- RbTiBr3 [P63/mmc], -0.8% biaxial strain in the (11-20) plane: r2SCAN (remark: doubtful: the k-mesh, or the interpolation on it, may be too coarse) maximum local spin moment 1.096 Bohr magnetons